{"formula": "amorphous SiO2 bearing 4.1 OH groups per square nanometer", "case": "F atom (bonded to O of the surface) of reacted F2 (split into F (on Si) and FHO (with OH from the slab, with no bond to the surface)), coverage 0.69 × 10¹⁴ cm⁻²", "xc": "r2SCAN+rVV10", "remark": "one small patch, and a learned potential made the glass; the surface is metastable, as it has a lower form; other products may be lower", "bond length F-O (to the surface) [Å]": 1.43, "height above the adsorbate-free surface's top heavy atom [Å]": -1.3}